DFT results

With harmonic transition-state theory on rev-vdW-DF2, we obtain for the surface reaction BF* + H* → HF* + B* on the Mo(321) surface (remark: this method missed its lab check on barriers; only an estimate, as no saddle converged) a log10(k<sub>f</sub>/s⁻¹) at 200 °C, per site at unit coverages of -4.8, a log10(k<sub>f</sub>/s⁻¹) at 300 °C, per site at unit coverages of -1.5, a log10(k<sub>f</sub>/s⁻¹) at 400 °C, per site at unit coverages of 0.7 and a base-10 logarithm of the per-site reverse rate constant in s⁻¹ at 300 °C and unit coverages of 13.1.
Calculations on the reaction CCHCHCO* → CHCHC* + CO* on Ru(0001) with harmonic transition-state theory on optB88-vdW//rev-vdW-DF2 (remark: the same calculation in rev-vdW-DF2 missed its lab check on barriers; the saddle is mainly another motion than the bond's breaking) yield a log10(k<sub>1</sub>/s⁻¹), forward step, T = 200 °C of 5.5, a log10(k<sub>1</sub>/s⁻¹), forward step, T = 300 °C of 6.9, a log10(k<sub>1</sub>/s⁻¹), forward step, T = 400 °C of 7.8 and a base-10 logarithm of the per-site reverse rate constant in s⁻¹ at 300 °C and unit coverages of 2.1.